Q: What does PBEsol give for Nb_Si in chalcopyrite MgSiP2 (1 in every 10 substituted)?
A: The M_tot per cell is 0.997 μB and the largest on-site spin moment is 0.554 μB.

Task: estimate the PBEsol result for P_S (next to 2 Cr) in LaCrS3 (Pnma) (1 in every 24 substituted).
Answer: M_tot per cell 23 μB and largest on-site spin moment 2.719 μB